DFT results

compound, space group, theory, remark, average altermagnetic spin splitting (HSE06) [eV]
CuZnGeO4, "Pccm, orthorhombic", a test of r2SCAN's magnetic order (no splitting calculated), -, 0.000
PbCuF4, I4/mcm, a test of r2SCAN's magnetic order (no splitting calculated), -, 0.000
Mn2TlAsTe, I4mm, a study of an altermagnet's splitting in HSE06 (with r2SCAN's k-mesh correction), -, 0.227
AgNiF4, "P21/c, monoclinic", a study of an altermagnet's splitting in HSE06 (with r2SCAN's k-mesh correction), from a coarse k-mesh, 0.032